Relaxed structures from a DFT study of an O vacancy near the interface of amorphous HfO2 on amorphous SiO2

They can include metastable forms and reference structures, such as a clean host or a free molecule. Learned potentials proposed many of the starting structures, and made any amorphous part.

A reaction's end (H2Hf40O149Si35, charge +2), relaxed in r2SCAN:
226
Lattice="11 0 0 0 11 0 0 0 24.3671" pbc="T T T"
O 7.102 3.752 0.112
Hf 3.354 10.781 0.139
Si 7.959 2.37 0.19
Hf 8.085 7.354 0.154
O 1.202 3.17 0.515
H 1.526 7.053 0.811
Hf 4.367 7.619 0.827
H 1.577 7.8 0.752
O 6.92 1.302 0.9
O 9.308 2.784 1.041
O 1.619 0.085 1.063
Hf 10.604 4.583 1.115
O 6.278 7.984 1.187
Hf 10.681 10.487 1.337
O 9.073 8.787 1.356
O 8.797 5.88 1.506
Hf 7.214 10.087 1.468
O 3.903 0.891 1.841
O 3.438 9.228 1.774
O 8.898 0.224 1.887
Hf 2.048 1.922 2.056
O 0.748 5.696 2.27
O 3.574 6.682 2.427
O 4.248 3.427 2.534
O 0.082 1.2 2.607
O 0.315 8.96 2.58
Hf 5.63 1.966 2.677
O 5.796 10.763 2.884
O 7.385 3.009 2.975
Hf 9.219 1.911 3.109
O 9.84 4.08 3.193
Hf 1.741 7.534 3.17
Hf 7.95 4.971 3.265
O 7.587 9.138 3.281
O 1.422 3.246 3.429
Hf 9.39 8.251 3.36
Hf 3.712 10.39 3.456
Hf 4.123 5.096 3.681
O 6.068 5.558 3.677
O 2.43 0.858 3.884
O 8.21 0.589 4.33
Hf 0.451 4.911 4.309
O 8.441 6.686 4.328
O 0.006 7.087 4.318
O 2.775 8.712 4.407
O 2.266 5.902 4.521
O 5.366 1.655 4.615
Hf 6.67 10.106 4.821
Hf 1.213 1.931 5.12
O 10.092 2.286 5.113
O 9.433 9.101 5.215
O 4.677 10.158 5.177
O 3.962 3.885 5.324
O 7.732 4.441 5.433
O 6.196 8.18 5.452
O 4.518 6.305 5.59
O 0.345 0.134 5.741
O 1.36 3.869 5.824
Hf 6.585 6.236 5.762
O 10.251 5.279 5.976
Hf 9.251 0.299 6.052
Hf 9.901 7.276 6.16
Hf 4.154 8.377 6.151
Hf 4.534 2.218 6.357
Hf 9.166 3.594 6.594
Hf 2.823 5.152 6.594
O 2.515 1.649 6.656
O 7.332 10.632 6.653
O 8.434 1.811 7.106
O 8.135 6.824 7.057
O 0.507 8.002 7.114
O 2.807 9.733 7.327
Hf 0.843 10.04 7.313
O 4.935 0.558 7.521
O 3.191 7.022 7.464
O 5.998 2.888 7.597
O 9.805 10.319 7.774
O 3.488 3.703 7.945
O 5.111 8.756 7.89
O 0.038 3.051 7.977
O 1.307 5.483 8.022
O 5.894 5.794 8.029
Hf 6.817 0.966 8.214
O 8.831 4.263 8.465
Hf 1.87 2.261 8.551
O 0.918 0.482 8.724
Hf 1.701 7.384 8.807
Hf 4.052 10.356 8.949
Hf 7.833 6.073 8.959
Hf 10.863 4.636 9.236
O 9.847 6.5 9.231
Hf 5.154 4.013 9.257
Hf 4.913 7.388 9.347
O 3.379 1.295 9.506
O 8.461 1.146 9.626
O 3.199 8.509 9.648
O 0.446 8.941 9.551
O 6.111 10.463 9.585
O 6.938 7.625 9.801
Hf 10.1 10.841 9.754
O 3.823 5.807 9.952
O 5.994 2.226 10.054
O 6.906 4.663 10.178
O 1.418 3.539 10.29
O 1.101 6.254 10.492
Hf 8.007 2.943 10.552
O 9.081 9.3 10.668
O 9.87 3.733 10.886
Hf 10.405 7.682 10.87
O 4.018 3.665 11.024
Hf 7.057 9.366 10.999
O 10.832 0.941 11.17
O 5.101 8.371 11.307
O 3.875 10.612 11.29
Hf 4.203 1.689 11.42
Hf 2.619 5.09 11.487
O 8.893 6.656 11.788
Hf 0.284 2.654 11.935
Si 4.153 9.334 12.243
O 7.313 10.914 12.151
O 2.39 1.968 12.393
O 7.891 2.465 12.409
O 0.349 7.777 12.559
O 5.452 1.62 12.917
Si 7.018 1.235 13.023
O 0.957 4.41 13.039
O 7.205 8.211 12.955
O 3.444 5.934 13.086
O 2.888 8.733 13.067
Si 8.316 7.015 13.234
O 5.174 9.769 13.465
O 0.327 1.947 13.816
Si 1.864 1.5 13.896
O 7.603 5.815 14.041
Si 0 7.607 14.115
O 2.058 10.935 14.051
O 9.386 7.711 14.234
Si 6.157 8.698 14.162
Si 2.209 9.397 14.404
O 7.497 0.975 14.537
O 9.615 4.293 14.48
Si 0.229 4.642 14.521
Si 4.274 6.098 14.462
O 5.325 7.358 14.477
O 4.996 4.663 14.717
O 0.454 6.22 14.787
O 0.79 8.793 14.856
O 2.79 2.232 14.979
Si 8.279 4.886 15.195
O 7.097 9.428 15.261
O 3.141 9.238 15.716
Si 7.751 10.889 15.672
O 7.171 3.851 15.797
O 0.713 3.923 15.888
O 3.456 6.363 15.879
Si 5.565 3.942 16.056
O 9.312 10.906 16.128
O 4.953 2.473 16.355
Si 3.401 2.051 16.46
O 8.694 5.8 16.477
O 0.366 1.429 16.881
O 6.99 0.37 17.015
O 3.163 0.558 17.002
Si 3.431 9.996 17.092
Si 0.9 2.962 17.167
O 5.011 4.82 17.34
Si 4.265 6.265 17.283
Si 10.044 0.624 17.388
O 5.514 7.29 17.367
O 4.966 9.792 17.403
O 2.497 2.958 17.457
Si 8.749 5.743 18.081
Si 6.274 10.405 18.051
O 9.159 1.741 18.192
O 7.167 9.086 18.408
O 2.646 9.324 18.365
O 0.125 3.456 18.51
O 10.114 6.473 18.542
O 3.286 6.709 18.55
O 10.318 10.48 18.518
O 8.63 4.245 18.643
Si 6.465 7.649 18.609
O 7.557 6.523 18.831
Si 9.634 3.051 19.02
Si 2.553 7.981 19.213
O 5.903 0.207 19.391
O 1.09 7.678 19.667
Si 10.56 7.216 19.883
O 5.524 7.697 19.947
Si 9.79 10.177 20.02
O 9.75 8.571 20.229
O 8.329 10.756 20.37
Si 6.903 0.454 20.622
O 9.558 2.804 20.634
O 7.066 2.031 20.836
O 3.186 8.39 20.922
O 10.82 10.898 21.044
O 10.52 6.193 21.141
Si 4.693 7.554 21.279
Si 8.267 2.782 21.614
O 4.058 6.127 21.614
O 6.184 10.802 21.913
O 7.769 4.274 21.977
Si 2.233 8.743 22.388
Si 0.459 0.27 22.463
O 0.919 1.837 22.546
O 5.459 8.329 22.462
O 1.9 10.352 22.459
O 1.065 7.69 22.554
O 2.584 4.064 22.733
Si 10.749 6.666 22.676
O 5.215 4.151 22.772
Si 3.882 5.054 22.865
O 8.474 1.993 23.042
Si 6.179 9.688 23.044
Si 6.713 4.623 23.163
O 9.509 7.508 23.195
Si 1.954 2.737 23.443
O 6.836 6.169 23.515
O 10.954 5.456 23.738
O 3.226 8.72 23.654
O 10.612 10.751 23.719
O 7.574 9.365 23.765
O 3.117 1.713 23.916
O 3.862 5.979 24.175
O 5.331 10.227 24.333

A reaction's end (H2Hf40O149Si35, charge +2), relaxed in HSE06:
226
Lattice="11 0 0 0 11 0 0 0 24.3671" pbc="T T T"
H 0.492 8.933 0.015
O 7.123 3.924 0.095
Hf 8.021 7.475 0.145
Si 7.917 2.504 0.18
Hf 3.337 10.823 0.171
O 1.343 3.121 0.491
O 6.835 1.457 0.869
Hf 4.327 7.665 0.889
O 1.561 0.118 1.062
O 9.277 2.871 1.053
Hf 10.849 4.411 1.133
O 6.223 8.094 1.175
Hf 10.541 10.637 1.201
O 9.082 8.988 1.284
Hf 7.13 10.172 1.418
H 0.206 8.262 1.528
O 8.784 0.354 1.841
O 3.849 0.948 1.867
O 8.606 6.414 1.892
O 3.45 9.265 1.962
Hf 1.975 1.871 2.119
O 0.784 5.771 2.218
O 0.324 8.782 2.34
O 4.261 3.507 2.549
O 3.552 6.702 2.491
O 10.997 1.214 2.57
Hf 5.601 2.039 2.669
O 5.802 10.831 2.884
O 7.35 3.067 3.017
Hf 9.146 1.966 3.115
O 9.813 4.181 3.13
Hf 9.216 8.098 3.222
O 7.525 9.122 3.189
Hf 1.849 7.539 3.316
O 1.304 3.284 3.369
Hf 7.915 5.045 3.358
Hf 3.749 10.489 3.532
Hf 4.129 5.113 3.738
O 6.043 5.593 3.745
O 2.349 0.885 3.918
O 8.186 0.604 4.322
Hf 0.403 4.977 4.293
O 10.962 7.129 4.272
O 8.358 6.715 4.496
O 2.724 8.806 4.527
O 5.187 1.658 4.574
O 2.244 5.939 4.566
Hf 6.72 10.045 4.816
O 10.059 2.329 5.083
O 9.336 9.099 5.11
Hf 1.158 1.982 5.151
O 4.742 10.135 5.198
O 3.927 3.903 5.354
O 7.717 4.451 5.476
O 6.2 8.163 5.503
O 4.497 6.319 5.635
O 0.312 0.169 5.743
O 1.33 3.916 5.782
O 10.219 5.322 5.94
Hf 6.579 6.231 5.876
Hf 9.225 0.307 6.045
Hf 9.839 7.346 6.115
Hf 4.164 8.387 6.2
Hf 4.491 2.216 6.379
Hf 9.187 3.615 6.615
Hf 2.8 5.159 6.634
O 7.327 10.644 6.642
O 2.474 1.669 6.662
O 8.434 1.826 7.098
O 8.152 6.85 7.13
O 0.479 8.027 7.081
Hf 0.834 10.051 7.3
O 2.797 9.726 7.375
O 4.921 0.558 7.535
O 3.17 7.026 7.478
O 5.974 2.883 7.59
O 9.795 10.295 7.742
O 0.044 3.078 7.945
O 5.112 8.742 7.925
O 3.47 3.69 7.955
O 1.284 5.502 8.034
O 5.921 5.79 8.036
Hf 6.805 0.974 8.219
O 8.856 4.288 8.464
Hf 1.853 2.25 8.578
O 0.868 0.497 8.703
Hf 1.681 7.41 8.8
Hf 7.863 6.071 9.007
Hf 4.068 10.334 8.977
Hf 5.158 4.001 9.269
Hf 10.858 4.638 9.257
O 9.855 6.486 9.321
Hf 4.925 7.364 9.381
O 3.352 1.26 9.508
O 0.446 8.955 9.535
O 8.452 1.147 9.616
O 6.135 10.456 9.584
O 3.208 8.473 9.672
Hf 10.081 10.835 9.734
O 6.952 7.611 9.828
O 3.881 5.753 9.94
O 5.993 2.21 10.044
O 6.917 4.634 10.184
O 1.397 3.523 10.276
O 1.134 6.275 10.505
Hf 7.984 2.907 10.604
O 9.091 9.289 10.661
O 9.855 3.696 10.88
Hf 10.443 7.705 10.921
O 4.001 3.621 11.01
Hf 7.078 9.362 11.019
O 10.819 0.919 11.149
O 5.139 8.339 11.292
O 3.912 10.575 11.257
Hf 4.182 1.658 11.423
Hf 2.625 5.067 11.482
Hf 0.272 2.621 11.931
O 8.985 6.67 11.878
Si 4.19 9.301 12.214
O 7.357 10.916 12.151
O 2.36 1.884 12.357
O 7.859 2.448 12.458
O 0.385 7.878 12.598
O 5.438 1.571 12.901
O 1.041 4.355 12.986
O 3.509 5.908 13.016
O 7.277 8.216 12.979
O 2.936 8.699 13.021
Si 7 1.198 13.054
Si 8.406 7.053 13.316
O 5.234 9.741 13.403
O 0.32 1.927 13.8
Si 1.838 1.421 13.865
O 1.935 10.847 13.974
O 7.716 5.848 14.125
Si 0.071 7.602 14.149
Si 6.179 8.67 14.151
O 9.66 4.182 14.302
O 9.467 7.78 14.301
Si 4.341 6.048 14.392
O 5.377 7.312 14.411
Si 2.295 9.354 14.377
Si 0.258 4.569 14.453
O 7.417 0.922 14.578
O 5.073 4.618 14.618
O 0.457 6.146 14.684
O 2.803 2.13 14.918
O 0.971 8.655 14.958
Si 8.399 4.786 15.152
O 7.061 9.381 15.296
O 3.381 9.34 15.564
Si 7.655 10.855 15.738
O 7.226 3.83 15.758
O 0.712 3.876 15.837
O 3.495 6.312 15.763
Si 5.609 3.912 15.982
O 9.206 10.931 16.206
O 4.956 2.456 16.276
Si 3.412 2.002 16.408
O 9.076 5.538 16.411
O 0.32 1.422 16.866
O 6.815 0.276 17.041
O 3.129 0.526 16.964
Si 0.907 2.937 17.133
Si 3.348 9.949 17.055
O 5.057 4.81 17.233
Si 4.221 6.208 17.217
Si 10.004 0.646 17.424
O 2.507 2.928 17.382
O 5.374 7.314 17.46
O 4.763 9.773 17.732
Si 8.936 5.724 17.998
O 2.327 9.105 17.981
O 9.161 1.78 18.247
Si 6.152 10.371 18.174
O 3.112 6.528 18.356
O 7.658 6.564 18.372
O 0.173 3.445 18.492
O 7.036 9.064 18.539
O 10.3 10.504 18.539
O 10.219 6.519 18.555
Si 6.465 7.552 18.62
O 8.723 4.309 18.729
Si 2.567 7.905 19.045
Si 9.693 3.082 19.057
O 5.926 0.286 19.465
O 1.203 7.601 19.8
Si 10.661 7.225 19.922
Si 9.815 10.19 20.046
O 5.897 7.227 20.107
O 3.59 8.425 20.211
O 9.857 8.593 20.279
O 8.349 10.746 20.422
Si 6.959 0.525 20.654
O 9.637 2.862 20.679
O 7.157 2.106 20.798
O 10.831 10.976 21.046
Si 4.671 7.596 21.074
O 10.452 6.175 21.159
Si 8.308 2.883 21.607
O 3.911 6.291 21.648
O 7.801 4.376 21.945
O 6.244 10.97 21.991
O 5.264 8.509 22.312
Si 0.418 0.408 22.456
O 1.022 1.918 22.466
O 5.24 4.314 22.696
Si 10.706 6.502 22.714
O 1.116 7.385 22.687
O 1.671 10.296 22.72
O 2.647 4.13 22.766
Si 3.894 5.199 22.845
Si 6.09 9.735 22.967
O 8.444 2.123 23.053
Si 6.735 4.749 23.104
O 9.584 7.435 23.343
Si 1.533 8.768 23.341
Si 2.092 2.743 23.373
O 6.859 6.293 23.469
O 10.421 0.173 23.7
O 10.796 5.235 23.74
O 7.485 9.37 23.708
O 3.217 1.664 23.776
O 3.01 8.726 23.974
O 3.917 6.03 24.226
O 5.279 10.249 24.311

A reaction's end (H2Hf40O149Si35, charge +2), relaxed in HSE06:
226
Lattice="11 0 0 0 11 0 0 0 24.3671" pbc="T T T"
O 7.106 3.768 0.105
Si 7.963 2.388 0.193
Hf 8.098 7.356 0.156
Hf 3.35 10.77 0.152
O 1.21 3.163 0.507
H 0.76 8.596 0.463
Hf 4.367 7.621 0.834
O 6.926 1.322 0.909
O 9.305 2.803 1.049
O 1.612 0.068 1.063
Hf 10.621 4.609 1.114
O 6.286 7.978 1.185
Hf 10.675 10.466 1.319
O 9.076 8.789 1.37
O 8.805 5.885 1.509
Hf 7.216 10.088 1.478
O 3.438 9.238 1.779
O 8.901 0.22 1.879
O 3.885 0.907 1.852
Hf 2.004 1.897 2.054
O 0.746 5.761 2.255
O 3.537 6.699 2.422
O 4.31 3.479 2.547
O 0.074 1.184 2.594
Hf 5.632 1.986 2.678
O 0.311 8.978 2.666
O 5.795 10.771 2.882
O 7.394 3.017 2.986
Hf 9.221 1.91 3.098
O 9.851 4.095 3.187
Hf 1.733 7.545 3.231
Hf 7.959 4.975 3.272
O 7.591 9.154 3.288
O 1.406 3.246 3.417
Hf 9.395 8.269 3.385
Hf 3.715 10.407 3.463
Hf 4.139 5.125 3.691
O 6.084 5.593 3.682
O 2.416 0.862 3.889
O 8.222 0.593 4.33
Hf 0.453 4.917 4.304
O 8.444 6.698 4.338
O 0.004 7.083 4.348
O 2.793 8.728 4.427
O 2.268 5.911 4.535
O 5.35 1.661 4.612
Hf 6.672 10.125 4.824
Hf 1.212 1.94 5.127
O 10.092 2.295 5.108
O 9.434 9.098 5.241
O 4.683 10.167 5.177
O 3.973 3.908 5.331
O 7.739 4.455 5.427
O 6.201 8.204 5.467
O 4.53 6.323 5.593
Hf 6.6 6.261 5.749
O 0.343 0.154 5.762
O 1.367 3.879 5.812
O 10.257 5.277 5.971
Hf 9.25 0.313 6.063
Hf 9.905 7.274 6.175
Hf 4.162 8.395 6.165
Hf 4.534 2.23 6.36
Hf 9.168 3.607 6.592
Hf 2.828 5.16 6.599
O 2.517 1.666 6.661
O 7.336 10.657 6.651
O 8.439 1.826 7.113
O 8.138 6.816 7.065
O 0.507 8.014 7.124
O 2.804 9.735 7.343
Hf 0.839 10.05 7.328
O 4.936 0.574 7.532
O 3.196 7.027 7.465
O 5.996 2.896 7.601
O 9.81 10.337 7.784
O 3.492 3.709 7.949
O 5.111 8.766 7.906
O 0.054 3.066 7.985
O 1.311 5.496 8.027
O 5.893 5.802 8.061
Hf 6.816 0.98 8.224
O 8.849 4.285 8.457
Hf 1.876 2.27 8.559
O 0.919 0.494 8.733
Hf 1.708 7.396 8.807
Hf 7.835 6.074 8.969
Hf 4.058 10.36 8.957
Hf 10.867 4.647 9.244
Hf 5.162 4.019 9.262
O 9.847 6.507 9.252
Hf 4.921 7.393 9.357
O 3.378 1.298 9.519
O 8.461 1.154 9.631
O 0.451 8.949 9.554
O 6.116 10.472 9.59
O 3.207 8.511 9.655
O 6.941 7.63 9.811
Hf 10.104 10.856 9.763
O 3.835 5.811 9.966
O 6.001 2.235 10.055
O 6.921 4.657 10.181
O 1.419 3.551 10.302
O 1.107 6.266 10.494
Hf 8.007 2.937 10.574
O 9.088 9.31 10.67
O 9.871 3.73 10.884
Hf 10.411 7.696 10.88
O 4.018 3.666 11.023
Hf 7.062 9.373 11.004
O 10.832 0.954 11.176
O 5.108 8.384 11.313
O 3.879 10.616 11.298
Hf 4.196 1.694 11.43
Hf 2.627 5.099 11.484
O 8.904 6.674 11.805
Hf 0.287 2.663 11.944
O 7.32 10.914 12.158
Si 4.158 9.341 12.251
O 2.389 1.975 12.411
O 7.894 2.458 12.427
O 0.349 7.791 12.573
O 5.457 1.62 12.912
Si 7.017 1.229 13.032
O 0.942 4.411 13.048
O 7.212 8.217 12.964
O 3.445 5.933 13.088
O 2.9 8.742 13.082
Si 8.326 7.028 13.247
O 5.18 9.771 13.469
O 0.322 1.954 13.822
Si 1.852 1.495 13.906
O 7.614 5.824 14.044
O 2.022 10.928 14.035
Si 0.002 7.61 14.125
O 9.392 7.725 14.247
Si 6.157 8.696 14.163
Si 2.211 9.403 14.412
O 7.479 0.966 14.548
O 9.607 4.289 14.5
Si 0.217 4.641 14.528
Si 4.273 6.102 14.461
O 5.327 7.356 14.468
O 4.987 4.668 14.721
O 0.44 6.217 14.788
O 0.808 8.777 14.877
O 2.78 2.199 15.001
Si 8.271 4.89 15.202
O 7.085 9.422 15.271
O 3.144 9.283 15.726
Si 7.727 10.884 15.685
O 7.155 3.864 15.8
O 0.713 3.927 15.89
O 3.46 6.379 15.874
Si 5.552 3.95 16.06
O 9.283 10.916 16.147
O 4.938 2.485 16.364
Si 3.392 2.051 16.482
O 8.68 5.802 16.482
O 0.349 1.44 16.881
O 6.944 0.353 17.016
O 3.169 0.57 17.054
Si 3.406 10.005 17.125
Si 0.89 2.968 17.169
O 4.994 4.826 17.339
Si 4.262 6.273 17.278
Si 10.029 0.64 17.392
O 5.517 7.285 17.364
O 2.484 2.963 17.466
O 4.925 9.771 17.487
Si 8.739 5.751 18.083
Si 6.252 10.398 18.076
O 9.149 1.757 18.192
O 7.152 9.085 18.423
O 2.587 9.319 18.366
O 0.117 3.462 18.51
O 10.096 6.498 18.529
O 3.287 6.723 18.541
O 10.316 10.503 18.52
O 8.633 4.257 18.65
Si 6.455 7.646 18.612
O 7.547 6.523 18.834
Si 9.63 3.061 19.022
Si 2.537 7.975 19.214
O 5.911 0.214 19.412
O 1.09 7.628 19.675
Si 10.547 7.22 19.876
O 5.515 7.683 19.947
Si 9.799 10.193 20.02
O 9.773 8.59 20.227
O 8.337 10.759 20.375
Si 6.915 0.457 20.634
O 9.559 2.809 20.633
O 7.075 2.031 20.848
O 3.18 8.39 20.919
O 10.827 10.915 21.041
O 10.453 6.193 21.126
Si 4.683 7.557 21.276
Si 8.274 2.788 21.617
O 4.05 6.137 21.626
O 6.206 10.805 21.928
O 7.779 4.28 21.967
Si 2.224 8.702 22.394
Si 0.459 0.289 22.459
O 0.965 1.841 22.512
O 1.112 7.584 22.495
O 5.448 8.341 22.451
O 1.855 10.301 22.484
Si 10.752 6.625 22.656
O 2.612 4.062 22.751
O 5.235 4.171 22.757
Si 3.9 5.061 22.872
O 8.476 2.014 23.049
Si 6.181 9.682 23.045
Si 6.731 4.634 23.151
O 9.58 7.525 23.242
Si 1.973 2.732 23.441
O 6.876 6.179 23.491
O 10.923 5.401 23.697
O 3.201 8.687 23.674
O 10.576 10.865 23.718
O 7.572 9.353 23.77
O 3.117 1.692 23.916
O 3.901 5.977 24.186
O 5.326 10.216 24.329
H 0.176 8.587 24.36
